{"compound": "PdNiSi2", "space_group": "P21/m", "system": "Cl_i", "method": "r2SCAN", "remark": "with one Si atom pushed out of its site, with the framework broken", "binding energy E_b of one inserted Cl atom [eV]": -2.63}